Computed values

DFT (LDA) gives perovskite CaTiO3 with 1 Ca replaced by Na and 1 O by F in a supercell of 8 formula units (lowest arrangement found, stress-free, space group Pm, pseudocubic axes a ≤ b ≤ c) (remark: not checked against measurements; the perovskite cell's tilts and polarity may come from its cation order) a mean interoctahedral B–X–B bond angle of 153.1 deg and a maximum absolute deviation of the lattice angles α, β, γ from 90° of 1.2 deg.

r²SCAN+rVV10 gives Ca5Sn4O13 (Ruddlesden-Popper) (stress-free, space group Cmc21, the ideal Ruddlesden-Popper cell's axes a ≤ b) (remark: not checked against measurements) a mean interoctahedral B–X–B bond angle of 146.4 deg and a maximum absolute deviation of the lattice angles α, β, γ from 90° of 1.8 deg.